Calculated properties

SOGGA predicts that a (0001) slab of rhodium platinum antimonide (RhPt<sub>3</sub>Sb<sub>8</sub>) (space group #148) (3.7 Å slab) has a DOS within ~0.2 eV of E<sub>F</sub> of 0.418 states/eV per atom.
mBEEF gives Nb<sub>3</sub>W<sub>4</sub> intermetallic (space group #166) a DOS within ~0.2 eV of E<sub>F</sub> of 0.525 states/eV per atom.
DFT-PBEsol gives Y<sub>3</sub>ScAg<sub>2</sub> intermetallic (space group #123) a DOS within ~0.2 eV of E<sub>F</sub> of 1.016 states/eV per atom.
OFR2 gives a (001) film of TiPt4 (about 14 Å thick (on the ordered crystal's own axes), with Au for the outermost Pt) a DOS within ~0.2 eV of E<sub>F</sub> of 0.788 states/eV per atom.
r2SCAN+SOC gives a (100) slab of Ca<sub>2</sub>Pt<sub>2</sub>Sn intermetallic (space group #71) (6.7 Å slab) (remark: doubtful) a DOS within ~0.2 eV of E<sub>F</sub> of 0.528 states/eV per atom.
TASK gives a (110) slab of Ta<sub>2</sub>WMn intermetallic (space group #123) (4.4 Å slab) a DOS within ~0.2 eV of E<sub>F</sub> of 0.729 states/eV per atom, a spin polarization ratio near the Fermi energy of -42.57 % and a largest on-site spin moment of 3.258 μB.
r2SCAN+rVV10 predicts that a (11-20) slab of tungsten carbide (W<sub>4</sub>C<sub>3</sub>) (space group #166) (7.5 Å slab) has a DOS within ~0.2 eV of E<sub>F</sub> of 0.439 states/eV per atom.
DFT-HSE06 predicts that a (110) slab of Ta<sub>5</sub>Nb<sub>4</sub>Pt intermetallic (space group #123) (9.3 Å slab) has a DOS within ~0.2 eV of E<sub>F</sub> of 0.742 states/eV per atom.
DFT-HSE06 predicts that a (001) slab of MoTi<sub>2</sub>Ge<sub>2</sub>Si<sub>4</sub> (space group #21) (6.5 Å slab) has a DOS within ~0.2 eV of E<sub>F</sub> of 0.642 states/eV per atom.
DFT-PBEsol predicts that niobium sulfide (Nb<sub>2</sub>S) (space group #129) has a DOS within ~0.2 eV of E<sub>F</sub> of 0.631 states/eV per atom.
DFT (LDA) predicts that TiIrCuAl intermetallic (space group #216) has a DOS within ~0.2 eV of E<sub>F</sub> of 0.844 states/eV per atom and a mean Fermi velocity ⟨v<sub>F</sub>⟩ of 2.687 10⁵ m/s.
DFT-PBEsol gives a (100) slab of rammelsbergite (NiAs<sub>2</sub>) (11.8 Å slab) a DOS within ~0.2 eV of E<sub>F</sub> of 0.334 states/eV per atom.
DFT-HSE06 predicts that a (100) slab of Sc<sub>2</sub>MnRh<sub>3</sub> intermetallic (space group #65) (6.5 Å slab) has a DOS within ~0.2 eV of E<sub>F</sub> of 0.325 states/eV per atom, a spin polarization ratio near the Fermi energy of -8.21 % and a largest on-site spin moment of 4.532 μB.
HSEsol+SOC gives a (110) slab of ZrAuGa intermetallic (space group #62) (5.2 Å slab) a DOS within ~0.2 eV of E<sub>F</sub> of 0.412 states/eV per atom.
HSE12s gives a (010) slab of yttrium hafnium nitride (Y<sub>5</sub>HfN<sub>6</sub>) (space group #12) (15.2 Å slab) a DOS within ~0.2 eV of E<sub>F</sub> of 0.217 states/eV per atom.
r2SCAN+rVV10 predicts that a (111) slab of WIr<sub>3</sub> intermetallic (space group #221) (8.9 Å slab) has a DOS within ~0.2 eV of E<sub>F</sub> of 0.613 states/eV per atom.
SOGGA gives a (10-11) slab of Ir<sub>2</sub>Cu<sub>3</sub> intermetallic (space group #166) (9.2 Å slab) a DOS within ~0.2 eV of E<sub>F</sub> of 0.861 states/eV per atom.
r2SCAN+rVV10 gives a (110) slab of ruthenium iron iridium silicide (RuFeIrSi) (space group #216) (8.3 Å slab) a DOS within ~0.2 eV of E<sub>F</sub> of 0.473 states/eV per atom, a spin polarization ratio near the Fermi energy of 20.16 % and a largest on-site spin moment of 3.436 μB.
DFT-r2SCAN predicts that the (100) surface of TaNb2Al9 (space group C2/m) (8.6 Å film) has a DOS within ~0.2 eV of E<sub>F</sub> of 0.740 states/eV per atom.
DFT-HSE06 gives hafnium zirconium bismuth arsenide (Hf<sub>3</sub>ZrBi<sub>2</sub>As<sub>2</sub>) (space group #156) a DOS within ~0.2 eV of E<sub>F</sub> of 0.201 states/eV per atom.
DFT-HSE06 gives a (11-20)-oriented slab of IrCo<sub>2</sub>Ni intermetallic (film thickness ~8 Å) (remark: doubtful: the run may have ended in a false, metastable or unconverged electronic or spin state) a DOS within ~0.2 eV of E<sub>F</sub> of 0.224 states/eV per atom, a spin polarization ratio near the Fermi energy of -4.18 % and a largest on-site spin moment of 2.287 μB.
DFT-r2SCAN gives a (101) slab of gadolinium cobalt boride (GdCo<sub>2</sub>B<sub>2</sub>) (space group #139) (9.9 Å slab) (remark: doubtful) a DOS within ~0.2 eV of E<sub>F</sub> of 0.409 states/eV per atom, a spin polarization ratio near the Fermi energy of 0.18 % and a largest on-site spin moment of 7.176 μB.
DFT-HSE06 gives a (110) slab of Y<sub>2</sub>RuCo intermetallic (space group #225) (14.1 Å slab) (remark: doubtful: the cells may be in different spin or electronic states, so their differences needn't come from the stated change) a DOS within ~0.2 eV of E<sub>F</sub> of 0.523 states/eV per atom.
DFT-HSE06 gives a (100) slab of hafnium iridium silicide (Hf<sub>2</sub>IrSi<sub>2</sub>) (space group #127) (12.4 Å slab) a DOS within ~0.2 eV of E<sub>F</sub> of 0.243 states/eV per atom.
DFT-PBEsol predicts that a (010) slab of iron chromium sulfide (FeCr<sub>2</sub>S<sub>4</sub>) (space group #12) (7.8 Å slab) (remark: doubtful) has a DOS within ~0.2 eV of E<sub>F</sub> of 0.592 states/eV per atom, a spin polarization ratio near the Fermi energy of -22.78 % and a largest on-site spin moment of 1.491 μB.
DFT-PBEsol gives a (100) film of Fe4Pd4Ni5 (about 9 Å thick (on the ordered crystal's own axes), with Pt for the outermost Fe) a DOS within ~0.2 eV of E<sub>F</sub> of 0.969 states/eV per atom, a spin polarization ratio near the Fermi energy of -47.77 % and a largest on-site spin moment of 3.126 μB.
r2SCAN+SOC gives the (110) surface of Pt4AuCu (space group P4/mmm) (3.9 Å film) a DOS within ~0.2 eV of E<sub>F</sub> of 1.328 states/eV per atom.
DFT-r2SCAN predicts that a (100) slab of calcium platinum palladium phosphide (Ca<sub>2</sub>Pt<sub>2</sub>Pd<sub>2</sub>P<sub>3</sub>) (space group #119) (6.1 Å slab) (remark: doubtful) has a DOS within ~0.2 eV of E<sub>F</sub> of 0.433 states/eV per atom.
DFT-PBEsol gives Mn<sub>2</sub>FeSn intermetallic (space group #216) (remark: doubtful) a DOS within ~0.2 eV of E<sub>F</sub> of 0.468 states/eV per atom, a mean Fermi velocity ⟨v<sub>F</sub>⟩ of 1.609 10⁵ m/s, a spin polarization ratio near the Fermi energy of 85.99 %, a G<sub>VRH</sub> of 82.89 GPa, an E<sub>Hill</sub> of 211.1 GPa and a C11 of 213.2 GPa.
DFT-r2SCAN predicts that a (001)-oriented slab of zirconium tungsten silicide (ZrWSi) (roughly 8 angstroms thick, using the ordered phase's crystallographic axes, outermost zirconium atoms replaced by titanium) has a DOS within ~0.2 eV of E<sub>F</sub> of 0.674 states/eV per atom.
DFT-HSE06 predicts that a (100) slab of PtAu intermetallic (space group #129) (11.2 Å slab) has a DOS within ~0.2 eV of E<sub>F</sub> of 0.432 states/eV per atom.
HSE06+D3(BJ) gives an atomically thin sheet of hafnium zirconium tantalum sulfide (HfZrTaS<sub>6</sub>) (space group #8) (1-layer slab) a DOS within ~0.2 eV of E<sub>F</sub> of 0.216 states/eV per atom.